Calculated properties

When Rb₃BiF₆ (space group #146) is calculated with vdW-DF-cx (remark: doubtful), the hole effective mass m_h* harmonically averaged over directions is 3.735 mₑ.
We ran mTASK on Fr₂NaAlF₆ (space group #225) and found that its hole effective mass m_h* harmonically averaged over directions is 4.170 mₑ.
We ran r2SCAN+D3(BJ) on As2S2Se (space group R-3m) and found that its hole effective mass m_h* harmonically averaged over directions is 0.446 mₑ.
When Sr₈N₄Se (space group #216) is calculated with DFT-r2SCAN, the hole effective mass m_h* harmonically averaged over directions is 0.845 mₑ.
We ran DFT-PBEsol on CaAg2S2 (space group P-3m1) and found that its hole effective mass m_h* harmonically averaged over directions is 0.358 mₑ, its Voigt–Reuss–Hill shear modulus is 30.25 GPa, its Hill-averaged Young's modulus is 79.43 GPa, its elastic stiffness coefficient c11 is 113.8 GPa and its elastic stiffness coefficient c12 is 54.74 GPa.
When Ba₃MgO₄ (space group #221) is calculated with DFT-r2SCAN, the hole effective mass m_h* harmonically averaged over directions is 0.874 mₑ.
We ran DFT-PBEsol on AuGa₅Te₈ (space group #111) (remark: doubtful: the gap is so narrow that the bands may be inverted) and found that its hole effective mass m_h* harmonically averaged over directions is 0.501 mₑ.
We ran SOGGA on NaCa₂PO (space group #123) and found that its hole effective mass m_h* harmonically averaged over directions is 0.216 mₑ, its Voigt–Reuss–Hill shear modulus is 51.07 GPa, its Hill-averaged Young's modulus is 121.9 GPa, its elastic stiffness coefficient c11 is 148.1 GPa and its elastic stiffness coefficient c12 is 39.52 GPa.
We ran DFT-r2SCAN on Sc₂Si₂Se₇ (space group #12) and found that its hole effective mass m_h* harmonically averaged over directions is 0.540 mₑ.
We ran DFT-PBEsol on K₂NbBiO₆ (space group #225) (remark: doubtful) and found that its hole effective mass m_h* harmonically averaged over directions is 1.408 mₑ.
When Y₂ScAg₃O₆ (space group #12) is calculated with DFT-PBEsol (remark: doubtful), the hole effective mass m_h* harmonically averaged over directions is 0.717 mₑ.
We ran MGGAC on HfGeO₄ (space group #20) (remark: doubtful) and found that its hole effective mass m_h* harmonically averaged over directions is 2.735 mₑ.